DFT results

## rhombohedral lithium chromium oxide (Li2CrO3) (R-3c)
r²SCAN+U results
computed band gap: 0.00 eV

## Ti3Nb3Sb2 (R32)
GGA-PBE results
computed band gap: 0.00 eV